Calculations on Li4BeSiO2N2 (Pmmn, No. 59) with DFT-r2SCAN yield a heat of formation of -1.69 eV/atom.
Calculations on LiTi4V3N8 (R-3m) with DFT-r2SCAN yield a heat of formation of -1.59 eV/atom.